Calculated properties

Compound & Case & Theory & Remark & Result \\
\hline
amorphous 2:1:3 indium-gallium-zinc oxide & Zn atom (bonded to 4 O; 2.46 Å from the defect) at interstitial H (charge -1; as a hydroxyl; nearest metals Zn at 2.5 Å, Zn at 2.5 Å, In at 2.7 Å, Ga at 2.7 Å and Zn at 3.2 Å) & HSE06 on r²SCAN geometries & such values missed their lab check; a learned potential made the glass; it may ionize in a larger cell; metals trap two of the electrons, and in HSE06 such forms are almost never as stable as charge +1 & quadrupole coupling C_Q of ⁶⁷Zn 19.3 MHz \\
amorphous 1:3:6 indium-gallium-zinc oxide & Zn atom (bonded to 4 O; 3.24 Å from the defect) at an O vacancy holding one H (charge +1; as H on metal; the missing O was bonded to 4 Zn; nearest metals Zn at 2.0 Å, Zn at 2.0 Å, Zn at 2.9 Å, Zn at 2.9 Å and Zn at 3.3 Å) & LAK on r²SCAN geometries & such values missed their lab check; a learned potential made the glass & quadrupole coupling C_Q of ⁶⁷Zn 22.0 MHz \\
amorphous ternary oxide containing indium and zinc in a mole ratio of 1 to 5 & Zn atom (bonded to 4 O; 3.04 Å from the defect) at an O vacancy holding one H (charge +1; as H on metal; the missing O was bonded to 2 In and 1 Zn; nearest metals Zn at 2.0 Å, In at 2.1 Å, In at 2.5 Å, Zn at 2.8 Å and Zn at 3.2 Å) & LAK on r²SCAN geometries & such values missed their lab check; a learned potential made the glass & quadrupole coupling C_Q of ⁶⁷Zn 8.7 MHz \\
amorphous ternary oxide containing indium and zinc in a mole ratio of 1 to 2 & Zn atom (bonded to 4 O at 1.96 to 2.02 Å), defect-free, quenched sample 3 & r2SCAN & such values missed their lab check; a learned potential made the glass; the sign means little, as η is near 1 & quadrupole coupling C_Q of ⁶⁷Zn 11.3 MHz; field-gradient asymmetry η 0.90 \\
amorphous Ga-Zn oxide (Ga:Zn = 1:5) & Zn atom (bonded to 4 O; 3.91 Å from the defect) at an O vacancy with one H 2.6 Å away (charge -1; as H on metal; the missing O was bonded to 1 Ga and 2 Zn; the metals nearest to the vacant site are Zn at 1.4 Å, Zn at 1.5 Å, Zn at 1.8 Å, Ga at 2.5 Å and Zn at 2.9 Å) & LAK on r²SCAN geometries & such values missed their lab check; a learned potential made the glass; it may ionize in a larger cell; metals trap two of the electrons, and in HSE06 such forms are almost never as stable as charge +1 & quadrupole coupling C_Q of ⁶⁷Zn -15.0 MHz \\
amorphous ternary oxide containing gallium and zinc in a mole ratio of 1 to 2 & Zn atom (bonded to 4 O; 3.74 Å from the defect) at an O vacancy (charge 0; the missing O was bonded to 3 Ga; nearest metals Ga at 1.4 Å, Ga at 1.7 Å, Ga at 2.4 Å, Zn at 3.4 Å and Zn at 3.7 Å) & HSE06 on r²SCAN geometries & such values missed their lab check; a learned potential made the glass; includes a lasting rearrangement of the glass & quadrupole coupling C_Q of ⁶⁷Zn 11.6 MHz \\
a-InGaZnO4 model prepared by cooling at 270 K/ps & Zn atom (bonded to 4 O; to 3 O without the defect; 2.52 Å from the defect) at interstitial H (charge +1; as a hydroxyl; nearest metals Zn at 2.3 Å, Zn at 2.5 Å, Ga at 2.7 Å, Ga at 3.0 Å and In at 3.0 Å) & HSE06 on r²SCAN geometries & such values missed their lab check; a learned potential made the glass & quadrupole coupling C_Q of ⁶⁷Zn 17.9 MHz \\
amorphous 1:1:4 indium-gallium-zinc oxide & Zn atom (bonded to 5 O; to 4 O without the defect; 3.67 Å from the defect) at interstitial H (charge -1; as H on metal; nearest metals Zn at 1.6 Å, Ga at 2.2 Å, Ga at 2.6 Å, Ga at 3.0 Å and Zn at 3.1 Å) & r2SCAN & such values missed their lab check; a learned potential made the glass; usually not the lowest form at this charge; includes a lasting rearrangement of the glass & quadrupole coupling C_Q of ⁶⁷Zn 8.6 MHz; field-gradient asymmetry η 0.80 \\
amorphous ternary oxide containing indium and zinc in a mole ratio of 1 to 3 & Zn atom (bonded to 4 O; 3.44 Å from the defect) at an O vacancy holding one H (charge +1; as H on metal; the missing O was bonded to 1 In and 3 Zn; nearest metals Zn at 2.0 Å, Zn at 2.1 Å, In at 2.4 Å, Zn at 2.8 Å and Zn at 3.4 Å) & r2SCAN & such values missed their lab check; a learned potential made the glass & quadrupole coupling C_Q of ⁶⁷Zn 10.5 MHz; field-gradient asymmetry η 0.55 \\
amorphous In-Ga-Zn oxide (In:Ga:Zn = 1:3:2) & Zn atom (bonded to 4 O; 3.48 Å from the defect) at interstitial H (charge +1; as a hydroxyl; nearest metals Zn at 2.3 Å, Ga at 2.3 Å, Zn at 2.8 Å, Ga at 2.9 Å and Ga at 3.0 Å) & r2SCAN & such values missed their lab check; a learned potential made the glass; includes a lasting rearrangement of the glass & quadrupole coupling C_Q of ⁶⁷Zn -25.7 MHz; field-gradient asymmetry η 0.34 \\
amorphous 3:2:1 indium-gallium-zinc oxide & Zn atom (with a share of the trapped electrons; neighbours O at 1.91, 2.01 and 2.17 Å; nearest metal Ga at 2.39 Å; 1.48 Å from the defect) at an O vacancy with one H 3.5 Å away (charge -1; as H on metal; the missing O was bonded to 1 Ga and 3 Zn; the metals nearest to the vacant site are Zn at 1.5 Å, Ga at 1.7 Å, Zn at 2.0 Å, In at 3.3 Å and Ga at 3.5 Å) & r2SCAN & such values missed their lab check; a learned potential made the glass; metals trap two of the electrons, and in HSE06 such forms are almost never as stable as charge +1; the sign means little, as η is near 1 & quadrupole coupling C_Q of ⁶⁷Zn 27.4 MHz; field-gradient asymmetry η 0.91 \\
amorphous ternary oxide containing gallium and zinc in a mole ratio of 1 to 1 & Zn atom (bonded to 4 O; 3.88 Å from the defect) at interstitial H (charge -1; as H on metal; nearest metals Zn at 1.7 Å, Zn at 1.7 Å, Zn at 2.8 Å, Zn at 3.1 Å and Ga at 3.2 Å) & r2SCAN & such values missed their lab check; a learned potential made the glass; usually not the lowest form at this charge & quadrupole coupling C_Q of ⁶⁷Zn 20.9 MHz; field-gradient asymmetry η 0.32 \\
amorphous Ga-Zn oxide (Ga:Zn = 5:1) & Zn atom (bonded to 4 O; to 6 O without the defect; 2.75 Å from the defect) at an O vacancy holding one H (charge +1; as H on metal; the missing O was bonded to 3 Ga and 1 Zn; nearest metals Ga at 1.7 Å, Ga at 2.1 Å, Ga at 2.3 Å, Zn at 2.8 Å and Ga at 3.5 Å) & LAK on r²SCAN geometries & such values missed their lab check; a learned potential made the glass & quadrupole coupling C_Q of ⁶⁷Zn 28.9 MHz \\
amorphous 2:3:1 indium-gallium-zinc oxide & Zn atom (bonded to 4 O at 1.88 to 2.13 Å), defect-free, quenched sample 4 & HSE06 on r²SCAN geometries & such values missed their lab check; a learned potential made the glass; the sign means little, as η is near 1 & quadrupole coupling C_Q of ⁶⁷Zn 21.9 MHz \\
amorphous In-Zn oxide (In:Zn = 1:1) & Zn atom (bonded to 4 O at 1.93 to 2.00 Å), defect-free, quenched sample 6 & r2SCAN & such values missed their lab check; a learned potential made the glass & quadrupole coupling C_Q of ⁶⁷Zn 20.7 MHz; field-gradient asymmetry η 0.43 \\
amorphous 5:1:6 indium-gallium-zinc oxide & Zn atom (bonded to 3 O; to 4 O without the defect; 3.77 Å from the defect) at interstitial H (charge -1; as a hydroxyl; nearest metals Zn at 2.3 Å, In at 2.5 Å, Ga at 2.8 Å, In at 3.0 Å and Zn at 3.2 Å) & r2SCAN & such values missed their lab check; a learned potential made the glass; it may ionize in a larger cell; metals trap two of the electrons, and in HSE06 such forms are almost never as stable as charge +1; includes a lasting rearrangement of the glass & quadrupole coupling C_Q of ⁶⁷Zn 15.3 MHz; field-gradient asymmetry η 0.41 \\